crystal; symmetry; case; functional; remark; result; experimental value
HfSTe; -; 2D slab, biaxial strain ε_∥ = +1%; DFT (PBE); -; "energy relative to the unstrained cell 1.684 meV/atom; mean in-plane stress, positive in tension 0.679 N/m"; -
double perovskite Cs₂CuBiCl₆; -; P = 2 GPa; optB88-vdW; -; hole mass (harmonic mean over directions) 0.432 m_e; -
rhombohedral CdPb₆Se₂Te₅; R3m; -; MACE-MPA-0 (machine-learned potential); -; volume 43 Å³/atom; -
Zn2PbSb; Pm; -; revPBE; -; volume 24 Å³/atom; -
rhombohedral ScInO₃; R32; -; DFT (PBEsol); -; formation energy -2.6 eV/atom; -
Pd5Al3; Pbam; +3% biaxial strain in the (010) plane; PET-OMat-S (machine-learned potential); -; volume 15 Å³/atom; -
Ga4PAs3; I-42m; -1.5% biaxial strain in the (001) plane; DFT (PBE); -; "lattice constant a 5.600 Å; lattice constant c 11.51 Å; density 4.918 g/cm³; mean distance to the nearest neighbour 2.418 Å; shortest distance from P to its first shell of neighbours 2.388 Å; longest distance from P to its first shell of neighbours 2.388 Å"; -
rhombohedral Sr₂N; R3̄m; same cell size and shape as Ba₂N; r2SCAN+D3(BJ); -; "mean distance to the nearest neighbour 2.671 Å; mean distance from the Sr site to its 3 nearest neighbours 2.671 Å"; -
tetragonal HfZr₂SnS₈; I4̄; -; MACE-MPA-0 (machine-learned potential); -; lowest optical phonon at the zone centre (negative if imaginary) 47.24 cm⁻¹; -
orthorhombic MnHg₂O₃; Pmmn; -; PBE+U; -; "lattice constant a 5.571 Å; lattice constant b 10.23 Å; lattice constant c 3.278 Å"; -
Pb2TiSnO6; P4/mmm; on the lattice of Ba2TiSnO6; DFT (PBE); -; "mean distance to the nearest neighbour 2.198 Å; mean distance from the Pb site to its 12 nearest neighbours 2.907 Å"; -
monoclinic ordered Al₀.₅In₀.₅CuO₂; C2/m; -; MACE-MPA-0 (machine-learned potential); without LO-TO splitting; highest zone-center phonon 654 cm-1; -
InSe; -; sheet; DFT (PBEsol); -; electron affinity 4.3 eV; -
K3SbS4; Cmc21; +2% biaxial strain in the (001) plane; MACE-MPA-0 (machine-learned potential); -; "energy relative to the unstrained cell 2.224 meV/atom; mean in-plane stress, positive in tension 0.550 GPa"; -
monoclinic ordered PbGe₀.₅Si₀.₅; C2/m; -; r2SCAN meta-GGA; -; density of states within about 0.2 eV of the Fermi level 0.351 states/eV per atom; -
CuAu-ordered Ga2AsP; P-4m2; -4.5% biaxial strain in the (001) plane, other dimensions held; GW (G₀W₀@LDA); -; theoretical smallest direct gap 1.877 eV; GaP0.5As0.5 (alloy, F-43m): smallest direct gap 2.04 eV (polycrystal, 1e+17 carriers per cm³, 300 K, electroreflectance)
TiN; -; under biaxial strain of +2.25% in the (001) plane; revTPSS; -; "density of states within about 0.2 eV of the Fermi level 0.436 states/eV per atom; mean Fermi velocity 6.906 10⁵ m/s; energy relative to the unstrained cell 17.31 meV/atom; mean in-plane stress, positive in tension 13.84 GPa"; -
trigonal WCrS₂Se₂; P3m1; -; DFT (PBE); doubtful: the gap is so narrow that the bands may be crossed or inverted; theoretical band gap 0.1 eV; -
defect chalcopyrite CdAl₂Te₄; -; +1% uniaxial strain parallel to [100]; GLLB-SC; -; theoretical smallest direct gap 2.683 eV; -
tetragonal LaAu₂Si₂; I4/mmm; (001) plane strained biaxially by -1.5%, remaining dimensions unchanged; MS2; -; density of states within about 0.2 eV of the Fermi level 0.253 states/eV per atom; -
rhombohedral BiSbSTe₂; R3m; -; r2SCAN+rVV10; without LO-TO splitting; highest zone-center phonon 205 cm-1; -
monoclinic GeSi₂N₄; Pm; +0.8% uniaxial strain parallel to [100]; DFT (PBEsol); -; volume 11 Å³/atom; -
orthorhombic ordered PbGe₀.₅Si₀.₅O₄; Cmm2; -; SevenNet-l3i5 (machine-learned potential); without LO-TO splitting; highest zone-center phonon 710 cm-1; -
orthorhombic ordered HfSn₀.₅Si₀.₂₅Ge₀.₂₅O₄; Pmmm; under uniaxial strain of +1% in the [010] direction, other dimensions fixed; DFT (PBEsol); -; theoretical smallest direct gap 1.634 eV; -